Q: What does LDA give for GeSi2 (space group Imma) (at 6 GPa) (remark: doubtful: the gap is so narrow that the bands may be inverted)?
A: The mean electron mass is 0.27 electron masses.

Q: What does GGA-PBEsol give for tetragonal Mo2WReO12 (space group No. 107) (-1.2% [001] uniaxial strain) (remark: doubtful)?
A: The energy relative to the unstrained cell is 1.462 meV/atom.

Q: What does MACE-MPA-0 (machine-learned potential) give for rhombohedral TiAl2BaO6 (space group No. 155)?
A: The lowest optical phonon at the zone centre (negative if imaginary) is -340.6 cm⁻¹.

Task: estimate the GGA-PBE result for hexagonal cadmium sulphide (biaxially strained by -2.4% in the (0001) plane, cell otherwise fixed).
Answer: lowest optical phonon at the zone centre (negative if imaginary) 38.88 cm⁻¹

Q: What does HSE06@PBE give for CsRb3H4 (space group Pm-3m) (+1.5% uniaxial strain along [110])?
A: The calculated band gap is 3.36 eV.

Task: estimate the LDA (VWN) result for ZrTi3Si4 (space group Pm).
Answer: density of states within about 0.2 eV of the Fermi level 0.318 states/eV per atom

Task: estimate the PBE0@PBE result for Ca2MgH4P2O10 (space group P-1) (+2% biaxial strain in the (001) plane, other dimensions held).
Answer: calculated band gap 8.02 eV

Q: What does GGA-PBEsol give for Au7Ag (space group Pmmm) (+1.5% uniaxial strain along [001])?
A: The longest distance from Ag to its first shell of neighbours is 2.881 Å.

Task: estimate the optB88-vdW result for HfSnP2I2 (space group Pm) (-3% biaxial strain in the (100) plane).
Answer: density of states within about 0.2 eV of the Fermi level 0.358 states/eV per atom, energy relative to the unstrained cell 12.18 meV/atom and mean in-plane stress, positive in tension -2.173 GPa

Task: estimate the GFN1-xTB (tight binding) result for trigonal GaInPAs (space group No. 156) ((0001)-plane biaxial strain: +2%).
Answer: volume 25.3 Å³ per atom

Task: estimate the SevenNet-l3i5 (machine-learned potential) result for rhombohedral Ge3Hf3N8 (space group No. 166).
Answer: volume 11.9 Å³ per atom

Task: estimate the SevenNet-0 (machine-learned potential) result for rhombohedral Sn3Ge3N8 (space group No. 166).
Answer: shear modulus (Hill average) 81.75 GPa, Young's modulus (Hill average) 211.7 GPa, elastic constant C11 299.0 GPa, elastic constant C12 116.1 GPa, elastic constant C13 95.08 GPa and elastic constant C33 338.0 GPa

Task: estimate the GGA-PBE result for CuAsSe2 (space group P-4m2) (remark: doubtful: it includes the strain energy of another functional's geometry).
Answer: energy relative to the R3m structure 11.41 meV/atom

Task: estimate the GGA-PBEsol result for PbSrZr2O6 (space group P4/mmm).
Answer: calculated smallest direct gap 3.002 eV

Q: What does GGA-PBEsol give for tetragonal Ag2SrAs2 (space group No. 129)?
A: The density of states within about 0.2 eV of the Fermi level is 0.301 states/eV per atom.

Q: What does WC give for Au2Ag3Pd3In2 (space group Pm) (Pm order with 58% unlike pairs) (remark: doubtful: it includes the strain energy of another functional's geometry)?
A: The energy relative to the Pm order with 67% unlike pairs is 5.837 meV/atom.